DFT results

Sc_Al–V_N pair at the 180° domain wall lying in the (21-30) plane of wurtzite AlN, IDB*-type boundary kinked every 2½ cells, advancing by displacement of its kinks, defect in the +1 charge state occupying (0.333, 0.667, 0) and (0.333, 0.667, 0.5) of the non-polar parent structure's cell, 82 Å² of wall per defect | r2SCAN+rVV10 | minimum Sc bond length at the lowest-energy domain-wall site: 2.00 Å | Bader atomic charge of Sc in the minimum-energy configuration at the domain wall: 1.85 e | shortest bond length of Sc in the energetically favoured domain: 2.01 Å | Sc Bader charge in the more stable domain: 1.80 e